Calculated properties

According to HSE06 hybrid DFT, the (11-20) surface plane of NaLuSe2 in R-3m, rhombohedral (8.0 Å thick film) has a ⟨dNN⟩ of 2.748 angstrom, a vertical distance between the film's topmost and bottommost nuclei of 6.369 angstrom and a minimum distance between any two atoms of 2.661 angstrom.
According to r2SCAN meta-GGA, the (110) surface plane of Fe5CoNi4 in P4/mmm, tetragonal (7.0 Å thick film) has a ⟨dNN⟩ of 2.448 angstrom, a vertical distance between the film's topmost and bottommost nuclei of 5.793 angstrom and a minimum distance between any two atoms of 2.413 angstrom.
At the r2SCAN meta-GGA level, the (010) surface plane of FePt3Ni4 in Immm, orthorhombic (3.7 Å thick film) shows a ⟨dNN⟩ of 2.469 angstrom, a vertical distance between the film's topmost and bottommost nuclei of 2.142 angstrom and a minimum distance between any two atoms of 2.424 angstrom.
According to r2SCAN meta-GGA, the (100) surface of CaPdNiAl5 in Imm2 (9.8 Å film) has a ⟨dNN⟩ of 2.481 angstrom, a vertical distance between the film's topmost and bottommost nuclei of 7.860 angstrom and a minimum distance between any two atoms of 2.293 angstrom.
At the r2SCAN meta-GGA level, the (10-10) surface plane of NbIrCo in P63/mmc, hexagonal (10.9 Å thick film) shows a ⟨dNN⟩ of 2.429 angstrom, a vertical distance between the film's topmost and bottommost nuclei of 9.522 angstrom and a minimum distance between any two atoms of 2.253 angstrom.
According to DFT (PBEsol), a (010)-cut slab of IrRh2In3 (~13 Å thick ({110} of the parent cubic lattice), outermost In replaced by Ga) has a ⟨dNN⟩ of 2.700 angstrom, a separation of the outermost nuclei along the surface normal of 10.80 angstrom and a nearest-neighbour distance from a substitution site to the rest of the slab of 2.685 angstrom.
At the r2SCAN meta-GGA level, the (010) surface plane of ScNiGa2 in Cmcm, orthorhombic (18.9 Å thick film) shows a ⟨dNN⟩ of 2.494 angstrom, a vertical distance between the film's topmost and bottommost nuclei of 17.12 angstrom and a minimum distance between any two atoms of 2.419 angstrom.
According to DFT (PBEsol), a (010)-cut slab of YbPd2Si (approx. thickness 10 Å, Ag instead of the outermost Pd) has a ⟨dNN⟩ of 2.551 angstrom, a separation of the outermost nuclei along the surface normal of 9.773 angstrom and a nearest-neighbour distance from a substitution site to the rest of the slab of 2.504 angstrom.
According to HSE06 hybrid DFT, the (001) surface plane of NaGaAs in C2/m, monoclinic (14.2 Å thick film) has a ⟨dNN⟩ of 2.662 angstrom, a vertical distance between the film's topmost and bottommost nuclei of 11.82 angstrom and a minimum distance between any two atoms of 2.526 angstrom.
According to HSE06 hybrid DFT, the (100) surface plane of Cs2SnBrI3 in Immm, orthorhombic (11.5 Å thick film) has a ⟨dNN⟩ of 3.224 angstrom, a vertical distance between the film's topmost and bottommost nuclei of 9.398 angstrom and a minimum distance between any two atoms of 2.716 angstrom.
At the DFT (PBEsol) level, the (111) surface of DyAl3 in Pm-3m (9.7 Å film) shows a ⟨dNN⟩ of 2.875 angstrom, a vertical distance between the film's topmost and bottommost nuclei of 7.563 angstrom and a minimum distance between any two atoms of 2.810 angstrom.
According to r2SCAN meta-GGA, the (100) surface plane of Hf2Ir in I4/mmm, tetragonal (4.9 Å thick film) has a ⟨dNN⟩ of 2.731 angstrom, a vertical distance between the film's topmost and bottommost nuclei of 3.183 angstrom and a minimum distance between any two atoms of 2.710 angstrom.
According to r2SCAN meta-GGA, the (100) surface plane of Sr2Ag2Ga in C2/c, monoclinic (5.0 Å thick film) has a ⟨dNN⟩ of 2.869 angstrom, a vertical distance between the film's topmost and bottommost nuclei of 3.223 angstrom and a minimum distance between any two atoms of 2.719 angstrom.
According to r2SCAN meta-GGA, the (110) surface plane of Ti3TaCoAl5 in P4mm, tetragonal (5.9 Å thick film) has a ⟨dNN⟩ of 2.667 angstrom, a vertical distance between the film's topmost and bottommost nuclei of 4.094 angstrom and a minimum distance between any two atoms of 2.388 angstrom.
At the DFT (PBEsol) level, the (100) surface plane of Mn3B4 in Immm, orthorhombic (4.4 Å thick film) (remark: doubtful) shows a ⟨dNN⟩ of 1.889 angstrom, a vertical distance between the film's topmost and bottommost nuclei of 3.092 angstrom and a minimum distance between any two atoms of 1.694 angstrom.
According to DFT (PBEsol), a (100) film of Mg3Si2 (about 8 Å thick, with Zn for the outermost Mg) has a ⟨dNN⟩ of 2.564 angstrom, a separation of the outermost nuclei along the surface normal of 6.891 angstrom and a nearest-neighbour distance from a substitution site to the rest of the slab of 2.473 angstrom.
According to r2SCAN meta-GGA, the (100) surface of Hf2RuGe2 in P4/mbm (9.6 Å film) has a ⟨dNN⟩ of 2.602 angstrom, a vertical distance between the film's topmost and bottommost nuclei of 8.806 angstrom and a minimum distance between any two atoms of 2.461 angstrom.
According to DFT (PBEsol), a (10-10)-cut slab of AgTl2VCl6 (~12 Å thick, indexed on the ordered crystal's axes, outermost Cl replaced by F) has a ⟨dNN⟩ of 2.438 angstrom, a separation of the outermost nuclei along the surface normal of 9.153 angstrom and a nearest-neighbour distance from a substitution site to the rest of the slab of 1.817 angstrom.
According to r2SCAN meta-GGA, the (10-10) surface plane of Sc3PtZn3Si2 in P-62m, hexagonal (16.9 Å thick film) has a ⟨dNN⟩ of 2.586 angstrom, a vertical distance between the film's topmost and bottommost nuclei of 15.82 angstrom and a minimum distance between any two atoms of 2.498 angstrom.
At the HSE06+D3 level, an isolated sheet of ordered W0.5Mo0.5SSe in C2/m, monoclinic (2 monolayers) shows a ⟨dNN⟩ of 2.428 angstrom, a separation of the outermost nuclei along the surface normal of 9.915 angstrom and a mean interlayer distance of 6.757 angstrom.
At the r2SCAN meta-GGA level, the (110) surface plane of Ta3Ru in Fm-3m, cubic (6.8 Å thick film) shows a ⟨dNN⟩ of 2.715 angstrom, a vertical distance between the film's topmost and bottommost nuclei of 4.691 angstrom and a minimum distance between any two atoms of 2.641 angstrom.
According to HSE06 hybrid DFT, the (110) surface plane of RbPS3 in Immm, orthorhombic (21.4 Å thick film) has a ⟨dNN⟩ of 2.313 angstrom, a vertical distance between the film's topmost and bottommost nuclei of 19.03 angstrom and a minimum distance between any two atoms of 1.968 angstrom.
At the DFT (PBEsol) level, a (001)-cut slab of CaIn2Ir4Ge4 (~13 Å thick, indexed on the ordered crystal's axes, outermost Ge replaced by Pb) shows a ⟨dNN⟩ of 2.544 angstrom, a separation of the outermost nuclei along the surface normal of 13.14 angstrom and a nearest-neighbour distance from a substitution site to the rest of the slab of 2.809 angstrom.
According to r2SCAN meta-GGA, the (11-20) surface plane of LaNi2In in P63/mmc, hexagonal (11.0 Å thick film) has a ⟨dNN⟩ of 2.553 angstrom, a vertical distance between the film's topmost and bottommost nuclei of 9.411 angstrom and a minimum distance between any two atoms of 2.439 angstrom.
According to HSE06 hybrid DFT, the (010) surface of Ga2Ge2O7 in P21/c (14.6 Å film) has a ⟨dNN⟩ of 1.766 angstrom, a vertical distance between the film's topmost and bottommost nuclei of 13.78 angstrom and a minimum distance between any two atoms of 1.697 angstrom.
According to DFT (PBEsol), a (001)-cut slab of La3Ga2Ge4 (~8 Å thick, indexed on the ordered crystal's axes, outermost Ga replaced by In) has a ⟨dNN⟩ of 2.727 angstrom, a separation of the outermost nuclei along the surface normal of 6.543 angstrom and a nearest-neighbour distance from a substitution site to the rest of the slab of 2.584 angstrom.
At the r2SCAN meta-GGA level, the (100) surface plane of RhCu5 in Cmmm, orthorhombic (5.5 Å thick film) shows a ⟨dNN⟩ of 2.497 angstrom, a vertical distance between the film's topmost and bottommost nuclei of 3.815 angstrom and a minimum distance between any two atoms of 2.474 angstrom.
According to DFT (PBEsol), the (11-20) surface plane of Cr4AuGaC2 in P-6m2, hexagonal (4.3 Å thick film) has a ⟨dNN⟩ of 2.054 angstrom, a vertical distance between the film's topmost and bottommost nuclei of 3.073 angstrom and a minimum distance between any two atoms of 1.852 angstrom.
At the r2SCAN meta-GGA level, the (10-10) surface plane of HfPd3Al2 in P-3m1, trigonal (7.7 Å thick film) shows a ⟨dNN⟩ of 2.560 angstrom, a vertical distance between the film's topmost and bottommost nuclei of 6.565 angstrom and a minimum distance between any two atoms of 2.498 angstrom.
At the r2SCAN meta-GGA level, the (10-10) surface of Y2RhGa3 in P63/mmc (14.2 Å film) shows a ⟨dNN⟩ of 2.770 angstrom, a vertical distance between the film's topmost and bottommost nuclei of 12.90 angstrom and a minimum distance between any two atoms of 2.600 angstrom.
At the r2SCAN meta-GGA level, the (11-20) surface plane of CaVB4 in P6/mmm, hexagonal (7.6 Å thick film) shows a ⟨dNN⟩ of 1.990 angstrom, a vertical distance between the film's topmost and bottommost nuclei of 7.190 angstrom and a minimum distance between any two atoms of 1.683 angstrom.
According to r2SCAN meta-GGA, the (0001) surface plane of Ti6Bi2N in P-3m1, trigonal (14.4 Å thick film) has a ⟨dNN⟩ of 2.269 angstrom, a vertical distance between the film's topmost and bottommost nuclei of 12.74 angstrom and a minimum distance between any two atoms of 2.045 angstrom.